Mg-Zr-Sc-Sn compound MgZrSc$_5$Sn in #38
functional: DFT-r2SCAN
cell volume per atom: 23.2 A^3/atom

NbZrV$_2$Se$_8$ (niobium zirconium vanadium selenide) in #10, at 1 GPa
functional: rev-vdW-DF2
cell volume per atom: 20.9 A^3/atom

Hf$_2$FeCoNi$_2$GaAl in #25
functional: DFT-r2SCAN
cell volume per atom: 13.7 A^3/atom

Y2Ni4AlSi3 in P-4m2, +1.6% biaxial strain in the (001) plane
functional: DFT-PBEsol
cell volume per atom: 15.0 A^3/atom